First-principles data

DFT (PBE) predicts that B5 Ga1 N5 P1 (space group P3m1) ((0001) in-plane biaxial strain of +1.2%) has a mean atomic volume of 8 Å^3/atom.